First-principles data

SrTmPb (I4/mmm) / r²SCAN / volume: 34 Å³/atom
GaIrVLi (F-43m, No. 216) / HSE06 / calculated band gap: 1.0 eV
GaSrSbSe4 (Ama2, No. 40) / r2SCAN+rVV10 / energy of formation: -1.0 eV/atom
antiperovskite InNd3C / r²SCAN / mean ε2 of the transitions between bands from 800 to 2500 nm: 21.7 / mean absorption of a small sphere in water from 700 to 1350 nm: 5.2 μm² per μm³ / mean absorption of a small sphere in water from 400 to 700 nm: 14.8 μm² per μm³